PBEsol run on beta-MnNi finished: bulk modulus B0 = 174 GPa